Calculated properties

Calculations on an N DB with three Ga back bonds near the SiO2/(1-100) GaN interface (0.8 Å into the GaN from interface 1, total charge 0, reaction: N• + H2 → N-H + H) with LC-ωPBE (remark: one path at one site in one model; not checked against measurements) yield an initial-state energy, E_IS, with the lone neutral dangling bond and H2 in the gas phase as the energy zero of 0.26 eV, a ΔE_TS vs. DB⁰ + H2(g) of 0.42 eV and a ΔE(∞), reactants and products each at infinite separation of -0.52 eV. Calculations on an N DB with two Si back bonds near the Si3N4/Al0.25Ga0.75N interfaces on the polar faces (1.8 Å into the amorphous Si3N4 from interface 2, the N face, (000-1), of Al0.25Ga0.75N against Si3N4, total charge 0, reaction: among the atoms of N• + H2, a step that breaks N-H and N-H and forms N-Si, N-H and Si-H) with RPBE (remark: one path at one site in one model; not checked against measurements) yield an initial-state energy, E_IS, with the lone neutral dangling bond and H2 in the gas phase as the energy zero of -1.46 eV and a ΔE(∞), reactants and products each at infinite separation of 0.16 eV. With RPBE, we obtain for a near-interface Si dangling bond with three C back-bonds at SiO2 on both polar faces of 4H-SiC, in model 3 (0.6 Å into the 4H-SiC from interface 1, the Si face, (0001), of 4H-SiC against SiO2, total charge 0, reaction: Si• + H2 → Si-H + H) (remark: one path at one site in one model; the released atom ends up bonded, not free; the reactants have a lower arrangement; the same calculation in HSE06 missed its lab check) an initial-state energy, E_IS, with the lone neutral dangling bond and H2 in the gas phase as the energy zero of 0.57 eV. Calculations on a Ge dangling bond bonded to two O atoms and one Ge atom near the interface between GeO2 and Ge(001) in model 2 (1.1 Å into the amorphous GeO2 from interface 1, total charge 0, reaction: Ge• + H2 → Ge-H + H) with HISS (remark: one path at one site in one model; not checked against measurements) yield an initial-state energy, E_IS, with the lone neutral dangling bond and H2 in the gas phase as the energy zero of 0.11 eV, a ΔE_TS vs. DB⁰ + H2(g) of 1.25 eV and a ΔE(∞), reactants and products each at infinite separation of 1.16 eV. Calculations on a 2Ga+1Al-backed N dangling-bond trap near SiO2 on polar-face Al0.25Ga0.75N (0.8 Å into the Al0.25Ga0.75N from interface 2, the N face, (000-1), of Al0.25Ga0.75N against SiO2, total charge 0, reaction: N• + H2 → N-H + H) with HSE06 (remark: one path at one site in one model; the start is hardly a minimum; the reactants have a lower arrangement; not checked against measurements) yield an initial-state energy, E_IS, with the lone neutral dangling bond and H2 in the gas phase as the energy zero of 0.63 eV. With HISS, we obtain for a Si dangling bond (backed by three Si) near the interface of HfO2/SiO2 on Si(001) (model 2) (0.6 Å into the Si from interface 1, the upper (001) face of Si against SiO2, total charge 0, reaction: Si• + H2 → Si-H + H) (remark: one path at one site in one model; the same calculation in HSE06 missed its lab check) an initial-state energy, E_IS, with the lone neutral dangling bond and H2 in the gas phase as the energy zero of -0.01 eV, a ΔE_TS vs. DB⁰ + H2(g) of 1.09 eV and a ΔE(∞), reactants and products each at infinite separation of 1.02 eV. With HISS, we obtain for an N DB with two Si back bonds near the Si3N4/GaN interfaces on the polar faces (2.7 Å into the amorphous Si3N4 from interface 1, the Ga face, (0001), of GaN against Si3N4, total charge 0, reaction: N• + H2 → N-H + H) (remark: one path at one site in one model; the bonds that change differ from those named; the released atom ends up bonded, not free; not checked against measurements) an initial-state energy, E_IS, with the lone neutral dangling bond and H2 in the gas phase as the energy zero of 0.92 eV, a ΔE_TS vs. DB⁰ + H2(g) of 1.60 eV, a ΔE_FS vs. DB⁰ + H2(g) of -0.68 eV and a ΔE(∞), reactants and products each at infinite separation of -0.31 eV. Calculations on threefold-coordinated Si atom bonded to two N and one O, close to the Si2N2O/Si(001) interface (3.4 Å into the amorphous Si2N2O from interface 2, total charge 0, reaction: Si• + H2 → Si-H + H) with RPBE (remark: one path at one site in one model; the released atom ends up bonded, not free; not checked against measurements) yield an initial-state energy, E_IS, with the lone neutral dangling bond and H2 in the gas phase as the energy zero of 0.71 eV, a ΔE_TS vs. DB⁰ + H2(g) of 1.62 eV and a ΔE(∞), reactants and products each at infinite separation of 1.19 eV. Calculations on the O_3≡Si• center near the Si(001)/nitrided SiO2 interface (5.8 Å into the amorphous SiO2 from interface 1, total charge 0, reaction: Si• + H2 → Si-H + H) with r2SCAN (remark: one path at one site in one model; the same calculation in HSE06 missed its lab check) yield an initial-state energy, E_IS, with the lone neutral dangling bond and H2 in the gas phase as the energy zero of 0.52 eV, a ΔE_TS vs. DB⁰ + H2(g) of 0.90 eV, a ΔE_FS vs. DB⁰ + H2(g) of 0.70 eV and a ΔE(∞), reactants and products each at infinite separation of 0.56 eV. Calculations on a Si dangling bond (backed by two Si and one Ge) near the interface of SiO2 on Si0.75Ge0.25(110) strained to Si (0.8 Å into the Si0.75Ge0.25 from interface 2, total charge 0, reaction: Si• + H2 → Si-H + H) with r²SCAN+rVV10 (remark: one path at one site in one model; the released atom ends up bonded, not free; the same calculation in HSE06 missed its lab check) yield an initial-state energy, E_IS, with the lone neutral dangling bond and H2 in the gas phase as the energy zero of 0.05 eV, a ΔE_TS vs. DB⁰ + H2(g) of 1.02 eV, a ΔE_FS vs. DB⁰ + H2(g) of 0.71 eV and a ΔE(∞), reactants and products each at infinite separation of 1.30 eV. Calculations on a near-interface As dangling bond backed by Al, Ga and In (one each) in an Al2O3 on As-terminated In0.5Ga0.5As(001) stack (1.1 Å into the In0.5Ga0.5As from interface 1, the upper As-terminated (001) face of In0.5Ga0.5As against Al2O3, total charge 0, reaction: As• + H2 → As-H + H) with HSE06 (remark: one path at one site in one model; the released atom ends up bonded, not free; not checked against measurements) yield an initial-state energy, E_IS, with the lone neutral dangling bond and H2 in the gas phase as the energy zero of 0.35 eV, a ΔE_FS vs. DB⁰ + H2(g) of 0.07 eV and a ΔE(∞), reactants and products each at infinite separation of 1.73 eV. Calculations on an N dangling bond (backed by three Ga) near the interface of Al2SiO5 on GaN(0001) (1.0 Å into the GaN from interface 2, the N face, (000-1), of GaN against Al2SiO5, total charge 0, reaction: N• + H2 → N-H + H) with RPBE (remark: one path at one site in one model; not checked against measurements) yield an initial-state energy, E_IS, with the lone neutral dangling bond and H2 in the gas phase as the energy zero of 0.49 eV, a ΔE_TS vs. DB⁰ + H2(g) of 0.72 eV, a ΔE_FS vs. DB⁰ + H2(g) of 0.19 eV and a ΔE(∞), reactants and products each at infinite separation of -0.05 eV.